First-principles data

formula & symmetry & system & method & work function [eV] \\
\hline
tetragonal Al5Ag4(100) surface & I4/mmm & slab thickness = 8.6 Å & DFT-r2SCAN & 4.25 \\